hybrid DFT (HSE06) gives an O vacancy with added NH near the interface of nitrided SiO2 on the polar faces of 4H-SiC (0.9 Å into the amorphous SiO2 from interface 1, the Si face, (0001), of 4H-SiC against nitrided SiO2) (remark: one site in one model; the passivant doesn't stay bonded at the defect; includes a wider rearrangement of the stack; its rebonding leaves an atom further out short of a bond; this method missed its lab check) a transition level above valence band of 4H-SiC (+2/0) of 0.89 eV.